Simulation summary

With r2SCAN, we obtain for interstitial hydrogen near the interface between Al$_2$O$_3$ and Ge(001) (within amorphous Al$_2$O$_3$, 0.0 Å from interface 2 (Ge (001), lower face, against Al$_2$O$_3$), bonding to 1 O for Q = +1 and to 1 Ge for Q = -1) (remark: one site in one model; shallow levels aren't counted) a charge state stable for all Fermi levels in the Ge band gap of 1 e.

Calculations on a 3-atom bismuth cluster on oxygen-covered Mo(110) (1/2 monolayer, three-fold hollows, 2×1) (lowest-energy geometry found, no chemical reaction with the support) with r2SCAN+rVV10 (remark: this method missed its lab check) yield a cluster binding energy per atom vs. separated adatoms on the surface (positive = bound) of -0.05 eV, an adatom detachment energy (one atom, final state an isolated adatom) of -0.09 eV and an E$_b$ = (E$_{slab}$ + n E$_{atom}$ − E$_{cluster}$/slab)/n of 2.87 eV.

Calculations on the reaction Al(N(CH3)2)2I* → Al(N(CH3)2)I* + N(CH3)2* on Al/Cu-terminated θ-CuAl2(101) with rev-vdW-DF2 (remark: this method missed its lab check) yield an E$_a$ from the adsorbed reactant of 0.64 eV and a transition-state energy relative to the gas-phase reactant of -1.88 eV.

With HSE06-D3//r2SCAN+rVV10, we obtain for SiMeCl3 adsorbed on Si(111), with one H on each top Si atom (not dissociated, surface concentration 0.87E14 cm-2) (remark: not checked against measurements) an adsorption energy, defined as E(adsorbate/surface) − E(surface) − E(free adsorbate) of -0.41 eV.

Calculations on an extra Rh atom in amorphous Ta3N5 (charge +1, mean over cells) with r2SCAN (remark: not checked against measurements; a learned potential made the glass) yield a ΔE‡ for 10 Å migration from the lowest-energy site of 2.77 eV.

With r2SCAN+rVV10//rev-vdW-DF2, we obtain for the dissociation of adsorbed CHNH into adsorbed CH and NH on the Al-terminated Ni$_2$Al$_3$(10$\bar{1}$1) surface (remark: the same calculation in rev-vdW-DF2 missed its lab check) an E$_a$ from the adsorbed reactant of 1.46 eV.

With rev-vdW-DF2, we obtain for a single Ga adatom on bare β-Mo2N(001) (remark: the same calculation in r2SCAN+rVV10 missed its lab check on barriers) a hopping barrier along the easiest diffusion direction of 0.761 eV.

Calculations on atomic H adsorbed on Al/Ir-terminated IrAl(110) precovered with 7.8 H per nm² (1.02 nm² cell) with rev-vdW-DF2 yield a shortest H–Ir bond length between adsorbate and surface of 1.63 Å.

With a mean-field microkinetic model on optB88-vdW//rev-vdW-DF2 (worse than guessing on published processes), we obtain for thermal ALD of Al$_3$Ti on Al-terminated Al$_3$Ti(110) using Ti(CH$_3$)Cl$_3$ followed by Al(N(CH$_3$)$_2$)3 and then H$_2$ (doses: 10 Pa for 2 s then 100 Pa for 10 s then 100 Pa for 10 s, with 5 s purges) (remark: this model missed its lab check; growth from the precursor alone may be false; the model has no sink for the precursor's carbon, so any that stays limits growth; saturation is unsure, as dense layers rebuild the surface; self-limited growth, off the film's composition, with solid TiC favoured) a net areal density of Al atoms added per cycle at 200 °C of 0.00 atoms/nm² and a net areal density of Ti atoms added per cycle at 200 °C of 0.16 atoms/nm².

Calculations on V_N near the HfO$_2$/GaN(0001) interface (GaN side of interface 1, the Ga-face (0001) of GaN facing HfO$_2$, 4.1 Å in, 4 Ga neighbours) with HSE06 (remark: one site in one model; a metastable level; this method missed its lab check; includes rebonding) yield a vertical CTL from q = 0 to q = -1 with respect to the GaN VBM of 3.80 eV, an E$_{rel}$ (q: 0 → -1, after the vertical transition) of 0.77 eV, a vertical CTL from q = -1 to q = 0 with respect to the GaN VBM of 2.23 eV, an E$_{rel}$ (q: -1 → 0, after the vertical transition) of 0.80 eV and a mass-weighted displacement ΔQ between charge states 0 and -1 of 7.1 amu^½ Å.

With DD-PBE0 on HSE06 geometries, we obtain for Cd substituting for Si in alpha-quartz silica (charge +1, spin 3/2, about C1 symmetry, nucleus: Cd with 5 O at 2.02 to 2.49 Å, part of the defect, 3.08 Å from the atom with the most spin) (remark: a lower, rearranged state exists) an integrated spin magnetization in the atom's Voronoi volume of -0.001 electrons.

Calculations on gaseous InH2(OiPr) (name: dihydrido(isopropoxo)indium) with binary-encounter-Bethe (BEB) theory on Hartree-Fock orbitals with an ωB97M-V threshold (remark: this method missed its lab check) yield a peak electron-impact TICS of 14.8 Å².

With HSE06 on r2SCAN geometries, we obtain for an O atom (neighbours Zn at 1.92 Å (which has 5 O), In at 2.08 Å (5 O), In at 2.33 Å (6 O), In at 2.34 Å (3 O); 3.54 Å from the defect) at an O vacancy with one H 2.1 Å away (charge -1; as H on metal; the missing O was bonded to 3 In and 1 Zn; the metals nearest to the vacant site are In at 1.6 Å, In at 1.8 Å, Zn at 2.4 Å, In at 2.8 Å and In at 3.5 Å) in amorphous InGaZnO_x (In/Ga/Zn molar ratio 10/1/1) (remark: such values missed their lab check; a learned potential made the glass; it may ionize in a larger cell; metals trap two of the electrons, and in HSE06 such forms are almost never as stable as charge +1) a ¹⁷O C_Q of 2.12 MHz and a quadrupolar asymmetry parameter η$_Q$ of 0.34.

Calculations on the ligand transfer F* + SiHCl3 → Cl* + SiHFCl2, which hands Cl to a top La atom (originally bonded to 9 F) on (0001) surface of LaF$_3$ (simulation cell with a 1.33 nm² cross-section parallel to the surface) with rev-vdW-DF2//r2SCAN+rVV10 (remark: not checked against measurements; other bonds change too) yield an adsorption energy before reaction (negative if bound) of -0.54 eV, an E$_{rxn}$, isolated reactants to isolated products of -0.55 eV, a reaction energy from the separated reactants to the adsorbed products, before desorption of -0.91 eV and an E$_{des}$(product) of 0.35 eV.

Calculations on the etch step *OH + *OH → *O + H2O(g) (H2O forming from OH and a neighbouring OH; once the site has reacted with 2 HBr) on clean bixbyite In$_2$O$_3$(111) surface (computational cell spanning 1.78 nm² in the surface plane) with HSE06-D3(BJ)//r2SCAN+rVV10 (remark: not checked against measurements; a better way to the gas may need less; the product is barely a minimum) yield an E$_{des}$ of the gaseous product of 1.16 eV.

With r2SCAN-D4/SMD//B3LYP-D4 with no outer waters, we obtain for the aqueous conversion of [Ce(C4H4O6)(OH)(H2O)4]⁺ (dodecahedral, singlet, ligand bound by 1 alcohol OH and 2 carboxyl O, protonated at alcohol O and coordinated alcohol O) to [Ce(C4H4O6)(OH)(H2O)4]⁺ (pentagonal bipyramidal, singlet, ligand bound by 1 alcohol O and 1 carboxyl O, protonated at alcohol O and carboxyl O) (ligand, in any protonation state: L-tartrate) (remark: not checked against measurements) a ΔG° at 25 °C of 5.2 kJ mol⁻¹.

Calculations on an N atom (bonded to 5 Ti at 2.04 to 2.20 Å; 2.3 Å from the defect's centre; in the electrode's outer plane) at Si on Al's site (2.2 Å into the amorphous Al2O3 from the electrode's outer plane) in a stack of TiN(001)/amorphous Al$_2$O$_3$/TiN(001) with an excess of 5.2 O atoms nm⁻² with r2SCAN ΔSCF (remark: atoms' shifts narrowly missed their lab check; one small model of the interface; the stack has a lower, rebuilt form) yield a Fermi-level-referenced N 1s binding energy (calibrated with one measured line) of 396.48 eV and a N 1s core-level shift (CLS) referenced to the mean binding energy within the electrode in the absence of the defect of -0.81 eV.

With a mean-field microkinetic model on r2SCAN+rVV10//rev-vdW-DF2 (worse than guessing on published processes), we obtain for an AB thermal ALD cycle for Cu on Cu(111) with A = Cu(P(CH$_3$)$_3$)Cp and B = CH$_3$CH$_2$OH (doses: 10 Pa for 2 s then 100 Pa for 10 s, with 5 s purges) (remark: this model missed its lab check; the precursor already loosens a ligand as it lands; the model has no sink for the precursor's carbon, so any that stays limits growth; no growth of Cu, with solid C favoured; that may be false, as this functional puts deposition too far uphill) a net areal density of Cu atoms added per cycle at 200 °C of 0.00 atoms/nm² and a net areal density of Cu atoms added per cycle at 300 °C of 0.0080 atoms/nm².

Calculations on the La–Mg complex (La$_{Hf}$–Mg$_{Hf}$) in HZO (HfZrO$_4$) (space group Pc, No. 7) (polar orthorhombic phase, Hf and Zr in alternate (001) planes, charge 0, spin 1/2, about C1 symmetry, nucleus: Zr with 7 O at 2.05 to 2.27 Å, 2.09 Å from the atom with the most spin) with PBEsol on HSE06 geometries (remark: a lower, rearranged state exists; the isotropic part is numerically unsure by about 3 MHz; the isotropic part lacks core polarization) yield a ⁹¹Zr Fermi contact term A$_{iso}$ of 11.0 MHz.

With RPBE//r2SCAN+rVV10, we obtain for the reaction Ge2H5* → GeH* + GeH4(g) (elimination from an adsorbed fragment; the group's GeH3 leaves with one of its own H atoms) at the two atoms of one dimer (Ge-Ge2H5 and Ge-H) on H/Si(001)-(2×1), H-covered everywhere but the reaction site (cell cross-section 2.36 nm² parallel to the surface) (remark: not checked against measurements) an E$_a$,fwd, largest local-minimum-to-saddle rise of 1.55 eV.

With r2SCAN+rVV10, we obtain for one Ne atom in SnO$_2$ with an amorphous structure (energetically preferred site in one glass model, centered 1.88 Å from the nearest atom of the unperturbed network, closest approach Ne–O at 2.38 Å) (remark: not checked against measurements; a learned potential made the glass) a solution energy E$_{sol}$ (gas-phase reference, negative = bound) of 0.66 eV and a zero-point energy correction to the solution energy of 0.04 eV.

Calculations on Al substituting for Si at the Σ9 (221)[1$\bar{1}$0] symmetric tilt grain boundary of fluorite CoSi$_2$ (0.79 at/nm² of solute) with r2SCAN yield a minimum Al-Co internuclear distance of 2.42 Å, a minimum Al-Si internuclear distance of 2.65 Å, a Bader partial charge on the Al solute of 2.11 e and an increase in normal expansion over the pure, solute-free grain boundary of 0.02 Å.

With ωB97M-V//r2SCAN+rVV10, we obtain for the etch step *Ga + *AsH2 + HBr(g) → *Ga-Br + AsH3(g) (HBr turning AsH2 into AsH3; once the site has reacted with 1 HBr) on GaAs(110) passivated by one OH on each outermost Ga and one H on each outermost As (simulation cell with a 1.35 nm² cross-section parallel to the surface) (remark: not checked against measurements; the surface is metastable, as it has a lower form) an E$_{rxn}$, isolated reactants to isolated products of -0.32 eV.

Calculations on K substituting for Hf in hafnium nitride (HfN) (space group Fm$\bar{3}$m, No. 225) (rich limits from the elemental reference phases or the onset of spontaneous vacancy formation, neglecting secondary compound phases) with optB86b-vdW on r2SCAN geometries (remark: not checked against measurements) yield a K impurity formation energy in the Hf-rich limit, referenced to bulk K of 3.52 eV and a K impurity formation energy in the N-rich limit, referenced to bulk K of 1.86 eV.

Calculations on gaseous GeCl(OH)2 (name: chlorodihydroxogermanium) with binary-encounter-Bethe (BEB) theory on G0W0 levels//ωB97X-D3(BJ) (remark: not checked against measurements) yield an electron impact energy at maximum σ$_{ion}$ of 78 eV.

Calculations on the recoil ejection of F from the surface of fluorinated Al$_2$O$_3$(0001) (α phase) with 5.1 terminal and 5.1 bridging F atoms/nm² (outward normal impulse on the fluorine atom, bound to the surface via 3 aluminum neighbors and recessed 2.33 Å from the highest atom, 1.37 nm² simulation cell at 0 K) with r2SCAN (remark: on a coarse k-mesh that may miss the band edges) yield a calculated band gap E$_g$ of the slab prior to recoil of 6.56 eV.

With HSE06 ΔSCF on r2SCAN+rVV10 geometries, we obtain for a surface O atom (bonded to 4 La; 0.7 Å below the adsorbate-free surface's top heavy atom) beside intact adsorbed acetylacetone (enol) on pristine (0001) facet of hexagonal-phase La$_2$O$_3$ (surface coverage 0.83 nm⁻²) (remark: its lab check passed, but had no case like this; at best metastable, as a reacted form is lower; a little less sure, as it converged slowly) an O 1s binding energy (referenced to the vacuum level of the adsorbate-free surface, calibrated to one measured line) of 532.99 eV.

With HSE06 on r2SCAN geometries, we obtain for a Ga atom (with a share of the trapped electrons; neighbours O at 1.93, 2.03, 2.03 and 2.07 Å; nearest metal Ga at 2.60 Å; 1.21 Å from the defect) at an O vacancy with one H 3.7 Å away (charge -1; as H on metal; the missing O was bonded to 1 In, 1 Ga and 2 Zn; the metals nearest to the vacant site are Ga at 1.2 Å, Ga at 1.7 Å, Ga at 2.8 Å, Zn at 3.0 Å and In at 3.3 Å) in amorphous InGaZnO4 (cooled at 3 K/ps) (remark: such values missed their lab check; a learned potential made the glass; it may ionize in a larger cell; metals trap two of the electrons, and in HSE06 such forms are almost never as stable as charge +1; the sign means little, as η is near 1) a ⁷¹Ga quadrupole coupling constant (C_Q) of -13.6 MHz and a quadrupolar asymmetry parameter η$_Q$ of 0.89.

Calculations on CH$_3$C(C)NCCH$_2$ adsorbed on Al/Cu-terminated η2-CuAl(001) (axes b < c < a) with RPBE//rev-vdW-DF2 (remark: the same calculation in rev-vdW-DF2 missed its lab check) yield a formation energy taking CH$_4$(g), NH$_3$(g) and H$_2$(g) as reference states of 7.70 eV.

Calculations on a Zn atom (neighbours O at 1.94, 1.94, 1.96 and 2.06 Å; nearest metal Ga at 2.91 Å; 4.58 Å from the defect) at an O vacancy holding one H (charge 0; as H on metal; the missing O was bonded to 1 Ga and 3 Zn; nearest metals Zn at 1.9 Å, Zn at 2.1 Å, Ga at 2.1 Å, Zn at 3.0 Å and Ga at 3.3 Å) in a-GaZnO (Ga:Zn = 1:1) with LAK on r2SCAN geometries (remark: a learned potential made the glass; the structure isn't a minimum in HSE06; it may ionize in a larger cell; this form is never the stable one in HSE06) yield an atomic s spin population ρ$_s$ in the PAW sphere of 0.007 electrons, a spin-up minus spin-down p occupancy of the atom's PAW sphere of 0.001 electrons and an on-site d spin population (PAW sphere) of 0.002 electrons.

Calculations on a surface O atom (bonded to 2 Hf, and to Al of the adsorbate; level with the adsorbate-free surface's top heavy atom) beside intact adsorbed AlMe3 on pristine monoclinic HfO$_2$($\bar{1}$11) (surface coverage 0.76 nm⁻²) with r2SCAN+rVV10 yield a min. O-Hf bond distance of 2.03 Å, a distance from O to its farthest bonded Hf neighbor of 2.12 Å and an interatomic distance of the O-Al bond (substrate to adsorbate) of 1.79 Å.

With HSE06, we obtain for vanadium (V, which isn't a vacancy) on Si's site next to a vacancy of Si in 4H-SiC (space group P63mc) (on the hexagonal site of Si and the quasi-cubic site of Si, net spin 1 μB at charge -2 and 0 μB at charge -3) (remark: the spin is unsure; may be a broken-symmetry spin state) a mass-weighted displacement ΔQ between charge states -2 and -3 of 0.97 amu^½ Å and a ΔR$_{max}$ between charge states -2 and -3 of 0.11 Å.